r²SCAN gives an extra W atom in amorphous Si4O5N2 (charge 0, mean over cells' lowest sites) (remark: a learned potential made the glass) a Bader partial charge of tungsten of 1.04 e and a total magnetization of 3 μ_B.